## BiKS2 in R-3m
PBEsol results
remark: without LO-TO splitting
maximum zone-center phonon frequency (no LO-TO splitting): 251 cm-1